[DFT-PBE] GdC2 (gadolinium dicarbide) (space group P42/mnm): crystallographic density D_x = 6.26 g/cm³, decomposition energy (negative if stable) = 146 meV atom⁻¹, cohesive energy per atom = 6.53 eV per atom, density of states at the Fermi energy = 0.52 per eV per atom [observed: GdC2 (I4/mmm): density 6.9 g/cm³]
[DFT-PBE] Cr2KTe2 (space group I4/mmm): ΔE_f = -0.30 eV per atom
[r2SCAN+U] Li3Mn2P3O12 (space group P21/c): computed direct gap E_g^dir = 1.49 eV
[DFT-HSE06] Cr2Sr6Li2ON8 (space group P-1): computed band gap = 2.76 eV